Computed values

VNbW2O10 in P4mm, Va_O^0 center (next to 1 Nb and 1 W), pure-element reservoirs, 28-atom supercell | r²SCAN+rVV10 (remark: doubtful: it includes the strain energy of another functional's geometry) | E_f: 5.9 eV
La3Pd (110) in Cmcm, 3.7 Å thick | r²SCAN | workfunction: 2.6 eV
TiTaIr2 in P4/mmm | LDA (remark: doubtful: it includes the strain energy of another functional's geometry) | enthalpy of formation: -0.7 eV/atom
Mg4In4Ga in Cm | GGA-PBEsol | near-Fermi-level density of states (DOS, window half-width ≈ 0.4 eV): 0.413 states/eV per atom
Pd6Sn2Si (10-10) in P-62m, 6.0 Å thick | r²SCAN | surface energy γ: 1.3 J m⁻²
Ta4MoSSe9 in R3m | LDA | near-Fermi-level density of states (DOS, window half-width ≈ 0.4 eV): 0.557 states/eV per atom
Ca2Cu2Ga (100) in C2/c, 13.7 Å thick | HSE | near-Fermi-level density of states (DOS, window half-width ≈ 0.2 eV): 0.383 states/eV per atom
PtPd (11-20) in P-6m2, 4.1 Å thick | LDA | workfunction: 5.2 eV